Computed values

DFT-HSE06 predicts that the potassium lanthanum chloride KLaCl₄ (space group P4/mmm) (on the lattice of KLaBr4) has a mean NN distance of 3.116 angstrom and a mean bond length between the Cl site and its 9 nearest neighbours of 3.425 angstrom.
Measurements on YbIn (Pm-3m) find a = 3.814 Å (CsCl type, 298 K). DFT-r2SCAN predicts that the Yb-In compound YbIn (space group Pm3̄m) (remark: doubtful) has a mean NN distance of 3.266 angstrom, a cell parameter a of 3.771 angstrom and a mean bond length between the In site and its 8 nearest neighbours of 3.266 angstrom.
DFT-r2SCAN predicts that the Ni-Ag-Cu-Ga compound Ni₃AgCuGa₃ (space group Pmm2) (+1.5% biaxial strain in the (100) plane, other dimensions held) has a mean NN distance of 2.475 angstrom, a shortest Ga–neighbor distance in the first coordination shell of 2.447 angstrom and a first-shell Ga bond distance (max.) of 2.895 angstrom.
HSE06+D3 predicts that the magnesium gallium sulfide Mg₂Ga₂S₅ (space group P3̄m1) (+2% biaxial strain in the (0001) plane, other dimensions held) has a mean NN distance of 2.354 angstrom, a shortest Mg–neighbor distance in the first coordination shell of 2.534 angstrom and a first-shell Mg bond distance (max.) of 2.635 angstrom.
DFT-HSE06 predicts that the indium gallium aluminum nitride In₅Ga₂AlN₈ (space group P3m1) (+2.25% shear strain between [1-100] and [11-20]) has a mean NN distance of 2.017 angstrom, a shortest Ga–neighbor distance in the first coordination shell of 1.925 angstrom and a first-shell Ga bond distance (max.) of 2.055 angstrom.
DFT-r2SCAN predicts that the titanium cobalt silicide TiCoSi (space group P6̄2m) (+2.25% shear strain between [11-20] and [0001]) has a mean NN distance of 2.392 angstrom, a shortest Co–neighbor distance in the first coordination shell of 2.312 angstrom and a first-shell Co bond distance (max.) of 2.960 angstrom.
DFT-PBEsol gives ZrAl6 (space group C2/m) (on the lattice of TiAl6) a mean NN distance of 2.761 angstrom and a mean bond length between the Zr site and its 12 nearest neighbours of 2.863 angstrom.
DFT-PBEsol predicts that the Ni-Al compound Ni₈Al (space group I4/mmm) (on the lattice of Cr8Al) has a mean NN distance of 2.450 angstrom and a mean bond length between the Ni site and its 14 nearest neighbours of 2.620 angstrom.
DFT-PBEsol gives AuNiSn2 (space group P3m1) (on the lattice of AuNiIn2) a mean NN distance of 2.619 angstrom and a mean first-shell distance ⟨R⟩ for the Sn site of 3.027 angstrom.
r2SCAN+D3(BJ) predicts that C₄H₂₀Cl₆Ir₂O₆ (space group P1̄) (+1.6% biaxial strain in the (001) plane, other dimensions held) has a mean NN distance of 1.291 angstrom, a shortest H–neighbor distance in the first coordination shell of 0.978 angstrom and a first-shell H bond distance (max.) of 1.090 angstrom.
DFT-r2SCAN predicts that CaPtP6 (space group C2/m) (on the lattice of SrPtP6) has a mean NN distance of 2.361 angstrom and a mean bond length between the Ca site and its 6 nearest neighbours of 3.103 angstrom.
DFT-r2SCAN gives the Au-In compound AuIn₂ (space group Pnma) (+1.6% biaxial strain in the (100) plane, other dimensions held) a mean NN distance of 2.865 angstrom, a shortest In–neighbor distance in the first coordination shell of 2.791 angstrom and a first-shell In bond distance (max.) of 3.606 angstrom.
DFT-r2SCAN gives the Co-Ni-Cu compound CoNi₄Cu₃ (space group Cmmm) (on the lattice of CoNi4Ag3) a mean NN distance of 2.586 angstrom and a mean bond length between the Cu site and its 12 nearest neighbours of 2.652 angstrom.
DFT-PBEsol gives chalcopyrite cadmium tin diarsenide (+1.5% biaxial strain in the (110) plane, other dimensions held) a mean NN distance of 2.649 angstrom, a shortest Cd–neighbor distance in the first coordination shell of 2.659 angstrom and a first-shell Cd bond distance (max.) of 2.669 angstrom.
DFT-r2SCAN predicts that Rh₂Pd₂SbAs (space group P4mm) (+2% uniaxial strain along [110], other dimensions held) has a mean NN distance of 2.484 angstrom, a shortest Pd–neighbor distance in the first coordination shell of 2.463 angstrom and a first-shell Pd bond distance (max.) of 2.936 angstrom.
DFT-HSE06 predicts that Ta₂O₅ (ditantalum pentoxide) (space group C2/m) (+3% shear strain between [001] and [010]) has a mean NN distance of 1.870 angstrom, a shortest Ta–neighbor distance in the first coordination shell of 1.847 angstrom and a first-shell Ta bond distance (max.) of 2.071 angstrom.
DFT-PBEsol predicts that MoRu8 (space group I4/mmm) (on the lattice of MoNi8) has a mean NN distance of 2.469 angstrom and a mean bond length between the Ru site and its 12 nearest neighbours of 2.481 angstrom.
DFT-HSE06 predicts that ZrO₂ (zirconium(IV) oxide) (space group P4₂/nmc) (+2.25% shear strain between [100] and [001]) has a mean NN distance of 2.070 angstrom, a shortest Zr–neighbor distance in the first coordination shell of 2.069 angstrom and a first-shell Zr bond distance (max.) of 2.075 angstrom.
DFT-HSE06 gives monoclinic AlNbO4 (space group C2/m) (+1.5% uniaxial strain along [010], other dimensions held) a mean NN distance of 1.861 angstrom, a shortest Nb–neighbor distance in the first coordination shell of 1.781 angstrom and a first-shell Nb bond distance (max.) of 2.305 angstrom.
DFT-PBEsol predicts that the Ir-Co compound IrCo₅ (space group P6̄2m) (+2.4% shear strain between [1-100] and [0001]) has a mean NN distance of 2.459 angstrom, a shortest Co–neighbor distance in the first coordination shell of 2.451 angstrom and a first-shell Co bond distance (max.) of 2.571 angstrom.
DFT-r2SCAN gives the Hf-Ir-Sn compound HfIr₅Sn₄ (space group P4/mmm) (on the lattice of HfIr5Al4) a mean NN distance of 2.636 angstrom and a mean bond length between the Sn site and its 8 nearest neighbours of 2.633 angstrom.
DFT-r2SCAN predicts that the palladium titanium nickel germanide PdTiNi₂Ge₂ (space group P6̄m2) (on the lattice of PdCoNi2Ge2) has a mean NN distance of 2.402 angstrom and a mean bond length between the Ti site and its 11 nearest neighbours of 2.568 angstrom.
DFT-r2SCAN predicts that Au2Cu2O3 (space group I41/amd) (on the lattice of Ag2Cu2O3) has a mean NN distance of 1.978 angstrom and a mean bond length between the Au site and its 2 nearest neighbours of 2.035 angstrom.
DFT-r2SCAN predicts that CuNCO (space group Cm) (+3.6% uniaxial strain along [010], other dimensions held) has a mean NN distance of 1.371 angstrom, a shortest O–neighbor distance in the first coordination shell of 1.176 angstrom and a first-shell O bond distance (max.) of 1.194 angstrom.